- zincblende ScN: DFT-PBEsol polycrystalline longitudinal elastic wave velocity vl 7.769 km s⁻¹, polycrystalline transverse sound velocity 3.582 km s⁻¹, elastic-constant Debye temperature TD 496.4 K [expt.: ScN (Fm-3m): Debye temperature 721 K]
- Zr2Ir (space group I4/mcm): DFT-r2SCAN density of states within about 0.4 eV of the Fermi energy 0.976 states/eV per atom
- Cd1 Cl3 Fr1 (space group P6_3/mmc, hexagonal), substitutional selenium on the chlorine site, 1 in every 18 substituted: DFT-HSE06 (remark: doubtful: it includes the strain energy of another functional's geometry) energy of substitution 2.57 eV
- (11-20) Co1 Cu2 Pt2 surface (space group R3m, rhombohedral), 5.3 Å thick film: DFT-HSE06 work function 4.68 eV
- GaS (space group C2/m), sheet, 1 layer: r2SCAN+D3(BJ) mean nearest-neighbour distance 2.332 angstrom, thickness excluding van der Waals radii 5.040 angstrom, cell parameter a 3.582 angstrom, cell length b 21.41 angstrom
- Al1 Cu3 Pt4 (space group C2/m, monoclinic): EAM (force field) (remark: doubtful: it relaxed to a cell whose proportions differ from the given one's by over 8%) average volume per atom 13.4 Å^3/atom
- Zr2Ti4CrN7 (space group I4/mmm), V substituting for Ti (site 2 of 2), 12.5% V: DFT-r2SCAN (remark: not the ground state) density of states within about 0.4 eV of the Fermi energy 0.379 states/eV per atom, near-EF spin polarization 0.35 %, net spin magnetisation per cell 6.715 μ_B, largest on-site spin moment 2.558 μ_B
- Hf1 Mg1 Rh4 Zn2 (space group P4/mmm, tetragonal), neutral zinc vacancy (site 2 of 2), calculated in a cell of 32 atoms: DFT-PBEsol density of states within about 0.4 eV of the Fermi energy 0.483 states/eV per atom
- SrGaAlSe4 (space group P4/nbm), (101) surface, 12.0 Å film: r2SCAN+rVV10 E_surf 0.73 J/m²
- Ag2 Fe1 La5, thin (010)-oriented layer, around 12 Å in thickness, indices relative to the ordered structure's axes: DFT-HSE06 density of states within about 0.2 eV of the Fermi energy 0.724 states/eV per atom
- Nb2 Ni1 S6 (space group C2/m, monoclinic), neutral nickel self-interstitial, 27-atom cell, chemical potentials of the pure elements: DFT-HSE06 (remark: doubtful: it includes the strain energy of another functional's geometry) E_f -0.77 eV
- MgSbSe2Br (space group C2/m), (010) surface, 7.9 Å film: TASK conduction band minimum below the vacuum level 3.49 eV
- Al3 La2 Zn5 (space group P-4m2, tetragonal), neutral aluminum vacancy (5-fold site), 30-atom cell, chemical potentials of the pure elements: PET-MAD-S 1.6 (machine-learned potential) E_f 0.97 eV
- Ca2 Cu4 Ga3 Mg1 (space group C222, orthorhombic), substitutional gold on the copper site (site 2 of 3), 1 in every 12 substituted: PET-MAD-S 1.6 (machine-learned potential) energy of substitution -0.62 eV
- Ag4 Cu3 (space group R3m, rhombohedral): DFT (LDA) density of states within about 0.4 eV of the Fermi energy 0.269 states/eV per atom
- Bi1 La1 O2 Se1 (space group P2_1/m, monoclinic): DFT-HSE06 computed band gap Eg 3.14 eV